Simulation summary

We ran GGA-PBEsol on rhombohedral Hf8O13 (space group #148) (+1.6% biaxial strain in the (10-10) plane, other dimensions held) (remark: doubtful) and found that its hole mass (harmonic mean over directions) is 0.835 m_e. We ran GGA-PBE on cubic Ba2BiTaO6 and found that its lattice constant a is 8.666 Å, its density is 7.762 g/cm³ and its mean distance to the nearest neighbour is 2.245 Å.